When an added Si atom (bonded to 4 O at 1.61 to 1.68 Å; 3.1 Å into the monoclinic HfO2(010) from the electrode's outer plane) at Si on Hf's site (3.1 Å into the monoclinic HfO2(010) from the electrode's outer plane) in a stack of metal-insulator-metal stack of monoclinic (010) HfO₂ with (001) TiN electrodes is calculated with LAK ΔSCF on r2SCAN geometries (remark: atoms' shifts narrowly missed their lab check; one small model of the interface; the stack has a lower, rebuilt form; includes a wider rearrangement of the stack; the oxide's binding energies are probably too high), the Fermi-level-referenced Si 2p binding energy (calibrated with one measured line) is 103.92 eV.